Q: What does r2SCAN meta-GGA give for a hafnium substitutional on platinum in BPt2 (P6_3/mmc) (6.25% Hf)?
A: The electronic DOS in a window of about ±0.4 eV centered on the Fermi energy is 0.361 states/eV per atom.